First-principles data

an Al vacancy near the interface of Si3N4 on the polar faces of Al0.25Ga0.75N, 5.8 Å into the Al0.25Ga0.75N from interface 1, the metal face, (0001), of Al0.25Ga0.75N against Si3N4, at a site bonded to 4 N by TASK (remark: one site in one model; the defect moves or rebonds away from this site; the same calculation in HSE06 missed its lab check) -> thermodynamic charge-state transition energy (+3/0) from the valence band top of Al0.25Ga0.75N 0.32 eV
adsorbate-free Ge(100) with buckled Ge-Ge dimers in a p(2×2) arrangement, O atom (bonded to C and Al, and to Ge of the surface) of intact adsorbed AlMe2(OiPr), areal coverage of 0.78 per square nanometer by PBEsol ΔSCF on r2SCAN+rVV10 geometries (remark: not checked against measurements) -> BE(O 1s) − BE(O 1s of O bonded to C and Al in AlMe2(OiPr) gas) -0.18 eV
amorphous InZnO_x (In/Zn = 1/1), O atom (bonded to 3 In and 1 Zn at 2.09 to 2.21 Å), sample 7, generated by quenching, no defect introduced by HSE06 on r2SCAN geometries (remark: such values missed their lab check; a learned potential made the glass) -> ¹⁷O quadrupole coupling constant (C_Q) -3.05 MHz
diamond cubic elemental silicon (Fd-3m), substitutional Au paired with vanadium in an interstitial position, charge +2, spin 1, about C2v symmetry, nucleus: Si with 4 Si at 2.35 to 2.36 Å, 4.8 Å from the atom with the most spin, mean of 2 alike by HSE06 hybrid DFT (remark: the isotropic part lacks core polarization) -> isotropic hyperfine constant a(²⁹Si) -9.68 MHz, anisotropic ²⁹Si hyperfine constant b (A∥ = a + 2b) 0.99 MHz
hexafluorobutadiene adsorbed on bare GaAs(110), undissociated, 0.74 molecules/nm² by r2SCAN+rVV10 -> surface deformation energy 1.11 eV, deformation energy of the adsorbate 4.10 eV, E_int between the deformed adsorbate and surface -6.35 eV, non-local van der Waals contribution to the adsorption energy -0.42 eV
Si3H8_ad on the mixed Co–Si termination of CoSi(100) already covered by Si adatoms at an areal density of 13.7 nm⁻², in-plane cell area 1.17 nm² by r2SCAN+rVV10//rev-vdW-DF2 (remark: the same calculation in rev-vdW-DF2 missed its lab check on clean surfaces; the slab's lower magnetic state isn't used) -> adsorbate binding energy (negative = attractive) -0.56 eV
K adatom on free-standing 1T-phase PtSe2 monolayer with a single Pt monovacancy by RPBE on r2SCAN+rVV10 geometries (remark: the same calculation in r2SCAN+rVV10 missed its lab check) -> transition-state energy relative to the isolated atom, for passage through the sheet -0.94 eV, energy of the penetration transition state referenced to the adatom on the pristine sheet 0.50 eV
reaction CH3Cl* → CH3* + Cl* on Al-terminated D023-ZrAl3(110) by harmonic transition-state theory on r2SCAN+rVV10//rev-vdW-DF2 (remark: the same calculation in rev-vdW-DF2 missed its lab check on barriers) -> log10(kf/s⁻¹) at 200 °C 10.4, log10(kf/s⁻¹) at 300 °C 10.9, log10(kf/s⁻¹) at 400 °C 11.3, log10(k_rev/s⁻¹) at 300 °C, per site at unit coverages -7.8, log10 of the probability of reaction per surface impingement from the gas at 300 °C -0.6
a-InGaZnO (In:Ga:Zn = 2:1:3), O atom (bonded to 1 In and 3 Zn; 3.35 Å from the defect) at an O vacancy with one H 3.6 Å away (charge -1; as H on metal; the missing O was bonded to 1 In, 2 Ga and 1 Zn; the metals nearest to the vacant site are Ga at 1.3 Å, In at 1.7 Å, Zn at 2.7 Å, Ga at 3.1 Å and Zn at 3.3 Å) by LAK on r2SCAN geometries (remark: such values missed their lab check; a learned potential made the glass; metals trap two of the electrons, and in HSE06 such forms are almost never as stable as charge +1) -> ¹⁷O quadrupole coupling constant (C_Q) -3.13 MHz
O3 on MeCp-covered Rh(211) (MeCp coverage 1.7 nm⁻²), in-plane cell area 1.78 nm² by rev-vdW-DF2 (remark: an adsorbed state may be short-lived; it may split as it lands; the layer has a lower arrangement that the search missed) -> net charge of the adsorbed species by Bader analysis -0.83 e, adsorption-induced work function change 0.26 eV, top harmonic vibrational frequency of the adsorbed species 753 cm^-1
orthorhombic titanium disilicide (Fddd), K diffusing by the vacancy mechanism, substituting for Si, as a complex with a vacant Si site, axes ordered a < b < c by PBEsol on r2SCAN geometries (remark: not checked against measurements; activation energies built on it missed their lab check) -> diffusion barrier along [1-10] 2.00 eV, upper limit on the migration energy for diffusion in all three dimensions 2.09 eV, energy of the highest solute–vacancy exchange transition state above the lowest-energy solute–vacancy pair 1.73 eV
tetragonal MoSi2(110)/β-Si3N4(0001) coincidence interface with Co substituting for Mo, lowest-energy site, one solute atom per 0.53 nm², 3:1 surface unit cell match, twist angle 29.9°, Si3N4 strain 3.1% and 2.8% by r2SCAN meta-GGA (remark: an idealized interface, with no sites tried inside the Si3N4) -> smallest Co-Si spacing around the Co solute 2.38 Å, smallest Co-Mo spacing around the Co solute 3.02 Å, Bader charge of the Co solute -0.52 e, local magnetic moment of the Co solute from Hirshfeld analysis 0.00 μ_B, Voronoi volume VV of solute Co 12.9 Å³
hydrolytic scission of the Si–O linkage of Si(OH)3-OSi(NH2)3, a molecular model of silicon oxynitride, facilitated by H3PO4 in aqueous medium, 1 M etchant, 3 more waters treated explicitly, associative channel by ωB97M-V/SMD//B3LYP-D4 (remark: this method missed its lab check) -> contribution of the gas-phase electronic energy to Δ‡G at T = 25 °C 250.5 kJ mol⁻¹, implicit-solvent correction to the activation free energy at 25 °C -175.3 kJ mol⁻¹, zero-point correction to the Gibbs free energy barrier at 25 °C 3.1 kJ mol⁻¹, thermal contribution to the activation enthalpy (excluding zero-point energy) at 25 °C -2.5 kJ mol⁻¹, entropic component of the activation free energy (−TΔS, 25 °C) 5.5 kJ mol⁻¹
orthorhombic disilicon dinitride oxide (Cmc21), Al-for-Si substitution paired with an Al-for-Si substitution, ground-state configuration in each charge state by HSEsol (remark: not checked against measurements) -> relaxation volume ΔV_rel of the -1 charge state, Fermi energy at the valence band edge 14.7 Å³, ΔV_rel (q = -1, EF = EC) 5.3 Å³
amorphous InZnO_x (In/Zn = 1/5), Zn atom (bonded to 3 O and 1 H; to 3 O without the defect; 1.64 Å from the defect) at interstitial H (charge -1; as H on metal; nearest metals Zn at 1.6 Å, Zn at 1.6 Å, Zn at 2.6 Å, Zn at 2.7 Å and Zn at 2.9 Å) by LAK on r2SCAN geometries (remark: such values missed their lab check; a learned potential made the glass; the structure isn't a minimum in HSE06; usually not the lowest form at this charge; includes a lasting rearrangement of the glass; the sign means little, as η is near 1) -> ⁶⁷Zn quadrupole coupling C_Q (eQV_zz/h) -11.8 MHz
perovskite SrHfO3 with 1 Bi and 1 Li both substituting for Sr per 8 formula units, Pm-symmetry configuration, lowest in energy of those found, stress σ = 0, pseudocubic directions with c ≥ b ≥ a by GGA-PBEsol (remark: the same calculation in r2SCAN+rVV10 missed its lab check; the cell is polar, so this may be a frozen ferroelectric's response) -> soft-mode wavenumber along a 61 cm^-1, soft-mode wavenumber along b 182 cm^-1, c-axis soft-mode frequency 30 cm^-1, soft-mode fraction of the ionic dielectric constant along a 0.24, fraction of the b-axis ionic permittivity due to the soft mode 0.12, proportion of the ionic dielectric response along c arising from the soft phonon 0.65
polar orthorhombic HfO2 (space group 29) with cation-site La at 6.25% and compensating O vacancies on 1.56% of the O sublattice, in-plane cell vectors of the polar phase's (001) plane scaled by -1% biaxial strain, own orientation of lowest energy, one special quasi-random Hf30La2O63 cell by DFT-LDA (remark: not checked against measurements) -> total energy difference with respect to the Pca2_1 ferroelectric film 0.0 meV per formula unit
Ta at the Σ13 (320)[001] symmetric tilt grain boundary in fcc Cu, one solute atom per 0.69 nm² by r2SCAN meta-GGA (remark: not checked against measurements) -> surface binding energy of the solute relative to a substitutional site in bulk Cu, negative for binding, for the site inherited from the cleaved boundary 0.77 eV
Hf0.5Zr0.5O2:(Y,P) in the polar Pca2₁ phase, on 3.12% and 3.12% of cation sites respectively, σ = 0, single SQS configuration, Hf15Zr15YPO64 by r2SCAN+rVV10 (remark: not checked against measurements) -> cell parameter a 5.266 Å, unit-cell parameter b 5.047 Å, c-axis lattice constant 5.083 Å
cubic IrAl (Pm-3m), Hf diffusing by the vacancy mechanism, on the Al sublattice, in a pair with one Al vacancy by optB86b-vdW on r2SCAN geometries (remark: not checked against measurements) -> solute–vacancy binding enthalpy at 0 K (positive when the pair is bound) 0.12 eV
amorphous GaZnO_x (Ga/Zn = 1/1), O atom (of a hydroxyl; neighbours Ga at 1.91 Å (which has 4 O), Zn at 2.03 Å (4 O), Zn at 2.12 Å (4 O); H at 1.027 Å; 1.03 Å from the defect) at interstitial H (charge -1; as a hydroxyl; nearest metals Zn at 2.5 Å, Ga at 2.5 Å, Zn at 2.5 Å, Ga at 2.6 Å and Ga at 3.0 Å) by r2SCAN meta-GGA (remark: not checked against measurements; a learned potential made the glass; metals trap two of the electrons; includes a lasting rearrangement of the glass; without the cell's charged background, about 0.2 eV higher per unit of positive charge; with the core hole its sign may differ) -> initial-state O 1s core-level shift (CLS) from the mean O binding energy in the defect-free film 1.14 eV, ΔEB(O 1s, initial state) with respect to the same site in the defect-free cell 1.69 eV
CuAl2 (I4/mcm), randomly placed Rh atoms on Cu sites, 11.9 per 100 lattice sites, or 36% of the Cu sites by LDA on PBEsol geometries -> density of states at the Fermi level 0.40 states/(eV atom)
sublimation Zn2(C7H21N2SSi2)2(Me)2(s) → Zn2(C7H21N2SSi2)2(Me)2(g) (C7H21N2SSi2 has SMILES C[S+]([N-][Si](C)(C)C)[N-][Si](C)(C)C), 4 formula units per primitive cell of the P21/c molecular crystal by r2SCAN-D4//rev-vdW-DF2 (remark: the same calculation in rev-vdW-DF2 missed its lab check on differences between like compounds) -> ΔE_sub (static, no vibrations) 120.9 kJ mol⁻¹, sublimation enthalpy at 298 K from the static energy with a −2RT correction 116.0 kJ mol⁻¹, ΔE_disp (D4 part of the static sublimation energy) 92.8 kJ mol⁻¹
amorphous Si3N4 with 4.3 NH2 and 4.3 NH per nm², etch step (*N)3Si(NH2) + HF(g) + HF(g) → (*N)3SiF + HF(g) + NH3(g) (HF replacing NH2, with a second HF as the proton's relay), 1.16 nm² cell, Si site starting with 1.73, 1.73, 1.79 and 1.79 Å bonds to N by transition-state theory on RPBE//r2SCAN+rVV10 (remark: r2SCAN+rVV10 missed its lab check on barriers; a higher saddle may lie on the way; its edge-sharing tetrahedra may be unusually reactive; one patch of a glass that a learned potential made; one site of one small amorphous model; the saddle covers only a later part of the step; the surface is metastable, as it has a lower form) -> log10 of the unimolecular rate constant in s⁻¹ at 25 °C, adsorbed state to transition state -2.2, log10 of the unimolecular rate constant in s⁻¹ at 250 °C, adsorbed state to transition state 4.1, log10 of the unimolecular rate constant in s⁻¹ at 600 °C, adsorbed state to transition state 7.3